| Crystal | Symmetry | System | Functional | Remark | Result | lab value |
|---|---|---|---|---|---|---|
| BAl₂N₃ | Cc, #9 | -2% (100) biaxial strain | PBE0-1/3 | - | theoretical lowest direct bandgap 6.043 eV | - |
| rutile HfO₂ | - | - | HSE06 | - | theoretical lowest direct bandgap 5.615 eV | HfO2 (phase not stated): smallest direct gap 5.9 eV |
| CsAu₃S₂ | P-3m1, #164 | - | HSE06 | - | theoretical lowest direct bandgap 3.413 eV | - |
| GeC | R-3m, #166 | +3% equibiaxial strain in (10-10), other strain components zero | HSE06 | - | theoretical lowest direct bandgap 2.365 eV | - |
| Ga₂BP₃ | P3m1, #156 | [0001] axis strained by +2.4%, remaining dimensions unchanged | HSE06 | - | theoretical lowest direct bandgap 1.761 eV | - |
| orthorhombic Sb₂Se₃ | - | -1% axial strain in the [001] direction | HSE06+D3 | - | theoretical lowest direct bandgap 1.405 eV; strain energy 0.294 meV per atom; tension-positive uniaxial stress -0.305 GPa | unstrained Sb2Se3 (orthorhombic, Pnma): smallest direct gap 1.17 eV (298 K) |
| MgCd₂BeSe₄ | Pm, #6 | - | HSE06 | - | theoretical lowest direct bandgap 2.307 eV | - |
| Cd5S4Te | R3m | - | PBE0 | - | theoretical lowest direct bandgap 1.289 eV | CdS0.8Te0.2 (alloy, wurtzite, P63mc): optical gap 2.0 eV (film, direct allowed transition, optical transmission) |
| Sr₄SeS₂Te | Pmmm, #47 | - | r2SCAN | - | theoretical lowest direct bandgap 2.466 eV | - |
| CuAlSnSe₄ | I-4, #82 | +2% equibiaxial strain in (001), other strain components zero | DD-RSH-CAM | - | theoretical lowest direct bandgap 2.228 eV | - |
| ordered Mo₀.₂₅W₀.₇₅O₃ | Pm, #6 | +0.8% (001) biaxial strain | HSE06 | doubtful: two programs disagree under PBEsol | theoretical lowest direct bandgap 2.393 eV | - |
| Mg₂BeZnS₄ | R3m, #160 | - | r2SCAN0 | - | theoretical lowest direct bandgap 5.118 eV | - |
| RbICl2 | P63/mmc | on the lattice of KICl2 | HSE06 | - | theoretical lowest direct bandgap 3.350 eV | - |
| CsRbScInO4 | P2/m | on the lattice of CsRbTlInO4 | DD-RSH-CAM | - | theoretical lowest direct bandgap 5.205 eV | - |
| Cs₂PtCl₂Br₂ | Pmm2, #25 | - | HSE06 | - | theoretical lowest direct bandgap 3.380 eV; polycrystalline shear modulus in the Voigt-Reuss-Hill approximation 5.32 GPa; VRH Young's modulus 13.35 GPa; Poisson's ratio (Voigt–Reuss–Hill average) 0.254; longitudinal sound velocity vl (polycrystalline) 2.011 km s⁻¹; transverse elastic wave velocity in the polycrystal 1.154 km s⁻¹ | - |
| AcBr₂I | Cmcm, #63 | +1% axial strain in the [010] direction | M11-L | - | theoretical lowest direct bandgap 3.328 eV | - |